{"formula": "tantalum mononitride (TaN)", "sg": "P-62m, #189", "case": "Br_i, minimum-energy configuration, Br_N plus kicked-out N, Br coordination 5 Ta + 4 N, off-lattice host N", "xc": "r2SCAN meta-GGA", "q_Bader(Br) [e]": -0.78, "Br Bader volume [Å^3]": 16.1}
{"formula": "tungsten monocarbide (WC)", "sg": "P-6m2, #187", "case": "Br_i, alternative low-energy site, Br kicks out a host C atom and occupies its site, coordinated by 6 W and 9 C, 0.07 Å from the nearest ideal C position, with host C displaced off-lattice", "xc": "r2SCAN meta-GGA", "q_Bader(Br) [e]": -0.65, "Br Bader volume [Å^3]": 13.9}
{"formula": "an extra Br atom in amorphous Ti37Al27C36", "case": "in one cell, at the most stable site, with nearby atoms Al 2.54, Ti 2.54, Ti 2.72, Ti 2.75, Al 2.79, Ti 2.93, Ti 3.18 Å away", "xc": "r2SCAN meta-GGA", "remark": "a most stable site has a host atom moved to another place, and a lower one may have been missed; a learned potential made the glass", "Bader atomic charge q(Br) [e]": -0.92, "approximate V̄_Br per atom [Å^3]": 15.6, "Δr_max over all host atoms (found for Al) [Å]": 1.53}